Computed values

Ta$_3$C (space group R-3m, no. 166), (10-11) face | r2SCAN meta-GGA | E$_{vac}$ − E$_F$ 4.05 eV
Cd$_4$Ta$_3$SbO$_{14}$ (space group R-3m, no. 166), (10-14) face | r2SCAN meta-GGA | E$_{surf}$ 1.51 J/m^2